Simulation summary

PbCdOCl2 in P21/c, neutral Cd-on-Pb antisite, 40-atom cell, from the pure elements
functional: DFT-HSE06
E_f: 1.02 eV

Zr3TiS8 in R-3m, sheet, 2 layers
functional: MS-PBEl
computed energy gap: 0.96 eV

monoclinic intermetallic CaNi₄Al₈ in C2/m
functional: DFT-r2SCAN
cell parameter a: 9.936 Å
unit-cell parameter b: 8.558 Å
c-axis lattice parameter: 5.049 Å

CoFCl, neutral chlorine vacancy (V_Cl) in a sheet, supercell of 36 atoms
functional: DFT-r2SCAN
remark: doubtful: the cell isn't fully relaxed
net spin magnetic moment per cell: 35 μ_B
maximum local spin moment: 2.643 μ_B